First-principles data

Calculations on the (100) In5As4Sb surface (Imm2) (slab thickness = 4.4 Å) with HISS+SOC yield a computed band gap of 2.21 eV. With DFT-PBEsol, we obtain for Ba2SrGa (P4/mmm) (remark: without LO-TO splitting) a top optical phonon of 106 cm-1. Calculations on the point defect Al_Ge in Mo2GeSi3 (P4mm) (substituted fraction x = 1/4) with vdW-DF3-opt2 yield a density of states within about 0.4 eV of the Fermi level of 0.227 states/eV per atom. With hybrid DFT (HSE06), we obtain for the neutral point defect Zn_i in Cd4Zn3S4Se3 (R3m) (42-atom simulation cell) a computed gap between filled and empty levels of 0.828 eV. Calculations on the (100) BaInP surface (Pnma) (slab thickness = 11.4 Å) with DFT-PBEsol yield a work function of 3.54 eV. With DFT (r2SCAN), we obtain for the (010) Ba2Ag2Sn surface (C2/c) (slab thickness = 12.6 Å) a surface energy of 0.69 J/m2. Calculations on the neutral point defect P_In (next to 4 As) in In2Al5P2As5 (Cm) (42-atom simulation cell) with hybrid DFT (HSE06) yield a computed widest gap near the Fermi level of 0.839 eV and a computed gap between filled and empty levels of 0.802 eV. With DFT (r2SCAN), we obtain for the (11-20) surface of Co4NiCu (P3m1) (4.9 Å film) a work function of 4.50 eV. With DFT-PBEsol, we obtain for Cr substituting for Au in Au3Cu (Pm-3m) (1 in 24) a substitution energy of 0.48 eV. Calculations on the point defect Cl_Te (site 3 of 3) in BaAg2GeSeTe3 (P1) (substituted fraction x = 1/12) with DFT (r2SCAN) yield a lattice constant a of 6.830 Å, a lattice constant b of 6.787 Å, a lattice constant c of 7.089 Å, a mean distance from the doped site to its 3 nearest neighbours of 2.993 Å and a change in volume per atom of -1.460 %. Calculations on the (100) surface of LaInO (P4/nmm) (4.0 Å film) with r2SCAN+D4 (remark: doubtful) yield a work function of 2.78 eV. Calculations on the neutral point defect Ba_La in BaLaNO (R3m) (28-atom simulation cell) with DFT (r2SCAN) yield a net spin moment of the cell of 1 μB and a largest spin moment on one atom of 0.174 μB. With DFT-PBEsol, we obtain for Mg2Ag2BiSb (Imma) (remark: doubtful: the cell and its end members may not have kept one structure) an energy of mixing from MgAgBi and MgAgSb in the P4/nmm structure of 5.302 meV/atom. Calculations on the (110) surface of NaAlSe2 (I-42d) (4.7 Å film) with PBEsol+D3 yield a computed band gap of 2.79 eV. With BEEF-vdW, we obtain for Ir4Sn3Pb (Imm2) a volume of 20.7 Å³/atom. Calculations on the neutral point defect Ni_Rh (next to 8 Ni and 4 Rh) in Rh3Ni2 (I4/mmm) (25-atom simulation cell) with HSE12 yield a spin polarisation near the Fermi level of -36.16 %, a net spin moment of the cell of 26.64 μB and a largest spin moment on one atom of 1.280 μB.